Simulation summary

TaW3O8 (Pmmm)
functional: revTPSS
density of states within about 0.4 eV of the Fermi level: 0.388 states/eV per atom

CuInPCl (P2/m, monoclinic), P = 3 GPa
functional: r²SCAN+D3(BJ)
density of states within about 0.4 eV of the Fermi level: 0.216 states/eV per atom